First-principles data

| Crystal | Method | Vibrational zero-point correction to the saddle-point energy for permeation, measured from the free gas [eV] |
|---|---|---|
| single N2 molecule on freestanding monolayer h-BN with a pore formed by removing one N atom and its three neighbors and replacing the 6 edge atoms with O | r2SCAN+rVV10 | 0.063 |
| one He atom on free-standing graphene with a Stone-Wales defect | r2SCAN+rVV10 | 0.183 |